Simulation summary

* tetragonal UAsS (P4/nmm, #129), (1 0 0) surface, 9.5 Å thick film: PBEsol+SOC work function φ 3.76 eV
* HfPd3Te7Se (P3m1), S substituting for Te (site 2 of 7), 1 in 21: optB88-vdW (remark: doubtful: it includes the strain energy of another functional's geometry) substitution energy -0.20 eV
* cubic Nb₄Sr₃O₁₂ (Im3̄, #204), neutral point defect V_Nb, supercell of 38 atoms: optB88-vdW electronic density of states near the Fermi level (within about 0.4 eV) 0.281 states/eV per atom
* NdNi2P2 (I4/mmm), (100) surface, 3.9 Å film: PBEsol electronic density of states near the Fermi level (within about 0.2 eV) 1.987 states/eV per atom, spin polarization P close to the Fermi level 76.71 %, largest local spin magnetic moment μ_spin 3.217 Bohr magnetons